Simulation summary

La2BiO5 (space group #14) by r2SCAN (remark: has imaginary modes; may be too low, without LO-TO splitting) → ω_max 598 cm⁻¹
SbAsSe3 (space group #62) by r2SCAN+rVV10 → E_f -0.2 eV per atom
Sr2Sb2O7 (space group Imma), at 600 K by r2SCAN → phonon thermal conductivity in the a direction inside one 100 nm grain 1.9 W/(m·K), single-grain lattice thermal conductivity κl (b axis, 100 nm grain) 2.0 W/(m·K), lattice thermal conductivity κL of an individual 100 nm crystallite along the c axis 1.7 W/(m·K)
MnV5O12 (space group #5) by r2SCAN+U and HSE06 → wavenumber ν̃ of the most intense IR line 666 cm⁻¹, maximum IR mode intensity 9167 km/mol, summed IR intensity ΣI_IR 18567 km/mol, highest polar LO phonon frequency 946 cm⁻¹
La3OsO7 (space group Cmcm) by r2SCAN → one-dimensional rms displacement of La atoms at 0 K 0.035 Å, one-dimensional rms displacement of Os atoms at 0 K 0.026 Å, one-dimensional rms displacement of O atoms at 0 K 0.060 Å
Al2BiSb (space group #122) by r2SCAN+rVV10 and r2SCAN (remark: signs depend on the cell's orientation) → piezoelectric matrix element d14 (strain-charge form) 3.9 pC/N, piezoelectric matrix element d36 (strain-charge form) 4.0 pC/N
ordered SnSe1.5S0.5 (space group #2) by r2SCAN+rVV10 and r2SCAN → average LO phonon energy 28 meV
BaZnV2O7 (space group P21/c) by r2SCAN → wavenumber ν̃ of the most intense IR line 772 cm⁻¹, maximum IR mode intensity 1321 km/mol, summed IR intensity ΣI_IR 7667 km/mol, highest polar LO phonon frequency 990 cm⁻¹
marcasite-type RuP2 (space group Pnnm), electrons by r2SCAN+SOC (remark: The undoped crystal's own electrons and holes change the coefficient by 10 μV/K or more up to 10¹⁸ per cm³ at 600 K and up to 10¹⁹ at 900 K, and the second set's often at heavier doping and lower temperature too. Those values, of which some even have their sign reversed, hang on the gap, and on giving electrons and holes the same relaxation time. r2SCAN usually makes a gap too narrow. HSE06 gives these bands a gap of 1.05 eV) → maximum power factor divided by relaxation time at 300 K 8.7 ×10¹⁰ W/(m K² s), maximum power factor divided by relaxation time at 600 K 24 ×10¹⁰ W/(m K² s), maximum power factor divided by relaxation time at 900 K 51 ×10¹⁰ W/(m K² s)
InTe (space group #160), at 300 K by r2SCAN+rVV10 → median heat-carrier MFP 94 nm, median velocity of the phonons responsible for heat conduction 1.4 km s⁻¹, median lifetime of heat-carrying phonons 58 ps
Li4SeO5 (space group C2/c), at 600 K by r2SCAN → κ_lat 4.0 W/(m·K), isotopically pure lattice thermal conductivity 4.0 W/(m·K), lattice thermal conductivity κL for 100 nm grains 3.3 W/(m·K), thermal diffusivity of the lattice 1.0 mm²/s, volumetric heat capacity at constant volume 3.90 MJ/(m³ K), heat-capacity-weighted anharmonic linewidth-to-frequency ratio in percent 7.2
Be2Si2As3P (space group C2), electrons by HSE06+SOC → maximum PF/τ at 300 K with a Seebeck coefficient of at least 100 μV/K in magnitude 7.6 ×10¹⁰ W/(m K² s), maximum PF/τ at 600 K with a Seebeck coefficient of at least 100 μV/K in magnitude 28 ×10¹⁰ W/(m K² s)